Relaxed structures from a DFT study of PH3 adsorbed on Ge(111), with one H on each top Ge atom

They can include metastable forms and reference structures, such as a clean host or a free molecule. Learned potentials proposed many of the starting structures, and made any amorphous part.

A slab (Ge54H21P), relaxed in r2SCAN+rVV10 with the first 27 atoms held:
76
Lattice="11.9997 0 0 -5.9999 10.3921 0 0 0 27" pbc="T T F"
H 0 0 5
H 4 0 5
H 8 0 5
H -2 3.464 5
H 2 3.464 5
H 6 3.464 5
H -4 6.928 5
H 0 6.928 5
H 4 6.928 5
Ge 0 0 6.541
Ge 4 0 6.541
Ge 8 0 6.541
Ge -2 3.464 6.541
Ge 2 3.464 6.541
Ge 6 3.464 6.541
Ge -4 6.928 6.541
Ge 0 6.928 6.541
Ge 4 6.928 6.541
Ge 0 2.309 7.358
Ge 4 2.309 7.358
Ge 8 2.309 7.358
Ge -2 5.773 7.358
Ge 2 5.773 7.358
Ge 6 5.773 7.358
Ge -4 9.237 7.358
Ge 0 9.237 7.358
Ge 4 9.237 7.358
Ge 0.003 2.308 9.794
Ge 4.001 2.308 9.794
Ge 8.005 2.306 9.788
Ge -1.997 5.775 9.796
Ge 2.002 5.772 9.794
Ge 6.001 5.773 9.794
Ge -3.998 9.236 9.797
Ge 0 9.233 9.796
Ge 4.003 9.235 9.794
Ge 2.003 1.152 10.615
Ge 6.007 1.153 10.599
Ge 10.005 1.152 10.609
Ge 0.004 4.617 10.612
Ge 4.003 4.616 10.611
Ge 8.004 4.613 10.599
Ge -1.998 8.082 10.626
Ge 2.003 8.08 10.612
Ge 6.004 8.081 10.616
Ge 10.009 1.149 13.047
Ge 6.011 1.154 13.033
Ge 8.006 4.609 13.033
Ge 2.003 1.152 13.057
Ge 0.005 4.615 13.052
Ge 4.005 4.615 13.051
Ge -1.998 8.081 13.075
Ge 2.005 8.08 13.052
Ge 6.003 8.081 13.057
Ge 4.016 0.011 13.828
Ge -1.996 3.458 13.828
Ge 2.007 3.461 13.835
Ge 6.01 3.458 13.823
Ge 0.009 6.923 13.839
Ge 4.005 6.923 13.835
Ge 7.998 6.908 13.828
Ge -5.994 10.389 13.843
Ge 2.007 10.391 13.828
H 8.001 0.003 15.37
H 11.994 0.003 15.382
H 4.057 0.059 15.368
H 2.01 3.462 15.378
H 6.02 3.452 15.366
H 9.998 3.461 15.37
H 7.977 6.849 15.368
H 0.021 6.915 15.382
H 4.006 6.92 15.378
H -2.209 8.205 16.893
P -3.367 8.879 17.36
H -3.668 7.869 18.311
H -2.633 9.657 18.295

A slab (Ge54H21P), relaxed in r2SCAN+rVV10 with the first 27 atoms held:
76
Lattice="11.9997 0 0 -5.9999 10.3921 0 0 0 27" pbc="T T F"
H 0 0 5
H 4 0 5
H 8 0 5
H -2 3.464 5
H 2 3.464 5
H 6 3.464 5
H -4 6.928 5
H 0 6.928 5
H 4 6.928 5
Ge 0 0 6.541
Ge 4 0 6.541
Ge 8 0 6.541
Ge -2 3.464 6.541
Ge 2 3.464 6.541
Ge 6 3.464 6.541
Ge -4 6.928 6.541
Ge 0 6.928 6.541
Ge 4 6.928 6.541
Ge 0 2.309 7.358
Ge 4 2.309 7.358
Ge 8 2.309 7.358
Ge -2 5.773 7.358
Ge 2 5.773 7.358
Ge 6 5.773 7.358
Ge -4 9.237 7.358
Ge 0 9.237 7.358
Ge 4 9.237 7.358
Ge 0.002 2.308 9.794
Ge 4.006 2.306 9.79
Ge 8.003 2.308 9.794
Ge -1.998 5.772 9.794
Ge 2.002 5.772 9.794
Ge 6.003 5.775 9.796
Ge -4 9.233 9.796
Ge 0.002 9.235 9.794
Ge 4.003 9.235 9.797
Ge 2.007 1.153 10.601
Ge 6.005 1.151 10.611
Ge 10.003 1.152 10.613
Ge 0.004 4.616 10.611
Ge 4.004 4.613 10.601
Ge 8.003 4.617 10.611
Ge -1.997 8.08 10.611
Ge 2.004 8.081 10.613
Ge 6.001 8.081 10.627
Ge 2.011 1.154 13.035
Ge 4.006 4.61 13.035
Ge 6.01 1.149 13.051
Ge 10.003 1.152 13.053
Ge 0.005 4.615 13.051
Ge 8.005 4.615 13.051
Ge -1.995 8.08 13.051
Ge 2.003 8.08 13.053
Ge 6.001 8.082 13.076
Ge 0.014 0.011 13.829
Ge -1.993 3.461 13.834
Ge 2.009 3.458 13.825
Ge 6.005 3.459 13.829
Ge -3.99 6.922 13.838
Ge 0.006 6.923 13.834
Ge 3.997 6.91 13.829
Ge -1.993 10.39 13.829
Ge 2.008 10.387 13.842
H 4 0 15.371
H 0.044 0.06 15.369
H -1.991 3.46 15.377
H 2.019 3.453 15.367
H 6 3.463 15.371
H -3.973 6.912 15.381
H 0.008 6.922 15.377
H 3.969 6.859 15.369
H 2.004 10.389 15.382
H 5.981 8.092 16.736
P 4.905 8.712 17.422
H 4.736 7.615 18.307
H 5.769 9.401 18.314

A slab (Ge54H21P), relaxed in r2SCAN+rVV10 with the first 27 atoms held:
76
Lattice="11.9997 0 0 -5.9999 10.3921 0 0 0 27" pbc="T T F"
H 0 0 5
H 4 0 5
H 8 0 5
H -2 3.464 5
H 2 3.464 5
H 6 3.464 5
H -4 6.928 5
H 0 6.928 5
H 4 6.928 5
Ge 0 0 6.541
Ge 4 0 6.541
Ge 8 0 6.541
Ge -2 3.464 6.541
Ge 2 3.464 6.541
Ge 6 3.464 6.541
Ge -4 6.928 6.541
Ge 0 6.928 6.541
Ge 4 6.928 6.541
Ge 0 2.309 7.358
Ge 4 2.309 7.358
Ge 8 2.309 7.358
Ge -2 5.773 7.358
Ge 2 5.773 7.358
Ge 6 5.773 7.358
Ge -4 9.237 7.358
Ge 0 9.237 7.358
Ge 4 9.237 7.358
Ge -0.001 2.305 9.796
Ge 4.001 2.308 9.793
Ge 8.005 2.306 9.797
Ge -1.998 5.772 9.793
Ge 2.005 5.77 9.79
Ge 6.002 5.772 9.793
Ge -3.998 9.236 9.794
Ge 0.002 9.235 9.793
Ge 4.003 9.241 9.796
Ge 2.003 1.152 10.61
Ge 6.003 1.153 10.608
Ge 10.002 1.153 10.635
Ge 0.006 4.616 10.602
Ge 4.005 4.615 10.612
Ge 8.003 4.616 10.608
Ge -1.997 8.08 10.611
Ge 2.005 8.078 10.602
Ge 6.003 8.081 10.611
Ge 6.003 1.15 13.046
Ge 2.002 1.15 13.049
Ge 0.011 4.618 13.037
Ge 8.005 4.618 13.047
Ge 2.006 8.073 13.038
Ge 6.005 8.082 13.05
Ge 10.005 1.151 13.087
Ge 4.006 4.615 13.052
Ge -1.995 8.079 13.05
Ge -1.988 3.476 13.83
Ge 2.006 3.459 13.83
Ge 6.009 3.458 13.831
Ge -3.995 6.925 13.831
Ge 0.009 6.923 13.826
Ge 4.007 6.925 13.83
Ge -5.987 10.384 13.849
Ge -1.995 10.389 13.831
Ge 1.995 10.375 13.83
H -1.965 3.536 15.37
H 2.001 3.461 15.373
H 6.013 3.456 15.374
H -3.992 6.921 15.374
H 0.017 6.918 15.368
H 4.003 6.928 15.373
H 1.955 10.326 15.37
H -5.959 10.369 15.387
H -1.99 10.389 15.374
H 8.258 2.17 16.955
P 9.429 1.488 17.373
H 8.729 0.714 18.336
H 9.772 2.494 18.316

A slab (Ge54H21P), relaxed in r2SCAN+rVV10 with the first 27 atoms held:
76
Lattice="11.9997 0 0 -5.9999 10.3921 0 0 0 27" pbc="T T F"
H 0 0 5
H 4 0 5
H 8 0 5
H -2 3.464 5
H 2 3.464 5
H 6 3.464 5
H -4 6.928 5
H 0 6.928 5
H 4 6.928 5
Ge 0 0 6.541
Ge 4 0 6.541
Ge 8 0 6.541
Ge -2 3.464 6.541
Ge 2 3.464 6.541
Ge 6 3.464 6.541
Ge -4 6.928 6.541
Ge 0 6.928 6.541
Ge 4 6.928 6.541
Ge 0 2.309 7.358
Ge 4 2.309 7.358
Ge 8 2.309 7.358
Ge -2 5.773 7.358
Ge 2 5.773 7.358
Ge 6 5.773 7.358
Ge -4 9.237 7.358
Ge 0 9.237 7.358
Ge 4 9.237 7.358
Ge 0.005 2.306 9.79
Ge 4.002 2.309 9.794
Ge 8.002 2.308 9.793
Ge -1.998 5.772 9.793
Ge 2.003 5.776 9.796
Ge 6.002 5.772 9.794
Ge -3.999 9.235 9.794
Ge 0.004 9.235 9.796
Ge 3.999 9.233 9.796
Ge 2.005 1.151 10.61
Ge 6.003 1.152 10.61
Ge 10.006 1.153 10.601
Ge 0.005 4.614 10.601
Ge 4.003 4.617 10.612
Ge 8.003 4.617 10.611
Ge -1.997 8.081 10.61
Ge 2.002 8.081 10.632
Ge 6.002 8.08 10.612
Ge 6.005 1.154 13.049
Ge 10.011 1.154 13.036
Ge 0.006 4.609 13.036
Ge -1.997 8.078 13.049
Ge 2.006 1.151 13.05
Ge 4.004 4.619 13.052
Ge 8.005 4.615 13.051
Ge 2.003 8.08 13.083
Ge 6.002 8.079 13.052
Ge 8.014 0.012 13.829
Ge -1.991 3.459 13.825
Ge 2.006 3.461 13.83
Ge 6.005 3.461 13.833
Ge -3.996 6.925 13.833
Ge -0.004 6.91 13.829
Ge 4.01 6.922 13.849
Ge -5.994 10.388 13.83
Ge -1.992 10.387 13.831
H 0.001 0 15.372
H 8.044 0.066 15.368
H -1.982 3.453 15.368
H 2 3.463 15.372
H 6.008 3.457 15.375
H -3.99 6.924 15.375
H -0.035 6.856 15.369
H 4.029 6.911 15.388
H -1.994 10.388 15.374
H 0.082 9.188 16.748
P 1.173 8.567 17.406
H 0.329 7.869 18.311
H 1.358 9.658 18.296
